Computed values

Formula, Symmetry, Case, Method, Remark, Quadrupole coupling eQVzz/h of ⁶⁹Ga [MHz], Net spin on the atom (in its Voronoi cell) [electrons]
wurtzite gallium nitride, P63mc, "Ta-on-Ga substitution, charge +1, spin 1/2, about Cs symmetry, nucleus: Ga with 4 N at 1.94 to 1.98 Å, 3.28 Å from the atom with the most spin, mean of 2 alike", DD-PBE0 on HSE06 geometries, -, 11.8, 0.007
monoclinic gallium oxide, -, "interstitial O paired with a Hf-on-Ga substitution, charge 0, spin 1/2, on the Ga site with 6 O at a mean 2.00 Å, about C1 symmetry, nucleus: Ga with 6 O at 1.86 to 2.19 Å, 3.34 Å from the atom with the most spin", r²SCAN on HSE06 geometries, this charge is never the stable one, -24.7, -0.002